Computed values

transition-state theory on r2SCAN+rVV10 predicts that the reaction [C4H7O]* + HfI4 → I* + [C4H7O]HfI3* at a full inhibitor layer of butanal (bound by butanal → C4H7O* + ½ H2; 3.8 per nm²) on bare Ru(0001) (1.57 nm² cell, gas at 10 Pa) (remark: not checked against measurements; from a constrained structure, not a true saddle; the product can fall back, so it assumes a further step that takes 1 s; the top may be a constrained point on the way into the layer; with estimated vibrations) has a log10(net TOF / s⁻¹) at 150 °C, without competing reactions of 1.5, a log10(net TOF / s⁻¹) at 250 °C, without competing reactions of 0.9 and a log10(net TOF / s⁻¹) at 350 °C, without competing reactions of -0.9.
transition-state theory on optB88-vdW//r2SCAN+rVV10 gives the reaction O-[C4H12NSi]* + AlMe2(OiPr) → O-AlMe(OiPr)* + [C4H12NSi]Me (AlMe2(OiPr) = isopropoxodimethylaluminium) at a full inhibitor layer of bis(dimethylamino)dimethylsilane (bound by SiMe2(NMe2)2 + H* → SiC4H12N* + C2H7N; 2.1 per nm²), less one molecule per cell, on a-SiO2 with an OH site density of 4.1 sites/nm² (lateral cell area 1.45 nm², under 10 Pa of gas) (remark: not checked against measurements; one patch of a glass that a learned potential made; the reference layer relaxed to a lower form; the slab has a lower form; with estimated vibrations) a log10(net TOF / s⁻¹) at 150 °C, without competing reactions of -14.8, a log10(net TOF / s⁻¹) at 250 °C, without competing reactions of -9.6 and a log10(net TOF / s⁻¹) at 350 °C, without competing reactions of -7.6.
transition-state theory on HSE06-D3(BJ)//r2SCAN+rVV10 predicts that the reaction [C2H3O2]* + MoOCl4 → Cl* + [C2H3O2]MoOCl3* at a full inhibitor layer of acetic acid (bound by AcOH + OH* → C2H3O2* + H2O; 5.4 per nm²), less one molecule per cell, on a-Al2O3 with an OH site density of 7.2 sites/nm² (lateral cell area 1.11 nm², under 10 Pa of gas) (remark: not checked against measurements; one patch of a glass that a learned potential made; the product can fall back, so it assumes a further step that takes 1 s; the reference layer relaxed to a lower form; the slab has a lower form; with estimated vibrations) has a log10(net TOF / s⁻¹) at 250 °C, without competing reactions of -12.6, a log10(net TOF / s⁻¹) at 400 °C, without competing reactions of -12.7 and a log10(net TOF / s⁻¹) at 550 °C, without competing reactions of -12.7.
transition-state theory on optB88-vdW//r2SCAN+rVV10 gives the reaction RuCpEt(CO)2 → Ru(C5H5)Et(CO)* + CO (RuCpEt(CO)2 = dicarbonyl(cyclopentadienyl)(ethyl)ruthenium) on amorphous Si3N4 with 4.3 NH2 and 4.3 NH per nm² (1.16 nm² cell, gas at 10 Pa) (remark: r2SCAN+rVV10 missed its lab check on sticking probabilities; an approximate top, which may be no true saddle; its edge-sharing tetrahedra may be unusually reactive; one patch of a glass that a learned potential made; the slab has a lower form; with estimated vibrations) a log10(net TOF / s⁻¹) at 150 °C, without competing reactions of -15.1, a log10(net TOF / s⁻¹) at 250 °C, without competing reactions of -12.3, a log10(net TOF / s⁻¹) at 350 °C, without competing reactions of -10.4 and a log10(net TOF / s⁻¹) at 450 °C, without competing reactions of -9.0.
transition-state theory on r2SCAN+rVV10 gives the reaction O-[C3H9Si]* + HfCpCl3 → O-Hf(C5H5)Cl2* + [C3H9Si]Cl (HfCpCl3 = trichloro(cyclopentadienyl)hafnium) at a full inhibitor layer of (dimethylamino)trimethylsilane (bound by SiMe3(NMe2) + H* → SiC3H9* + C2H7N; 2.5 per nm²), less one molecule per cell, on a-HfO2 with an OH site density of 6.7 sites/nm² (lateral cell area 1.19 nm², under 10 Pa of gas) (remark: not checked against measurements; one patch of a glass that a learned potential made; with estimated vibrations) a log10(net TOF / s⁻¹) at 150 °C, without competing reactions of -14.7, a log10(net TOF / s⁻¹) at 250 °C, without competing reactions of -12.3 and a log10(net TOF / s⁻¹) at 350 °C, without competing reactions of -10.8.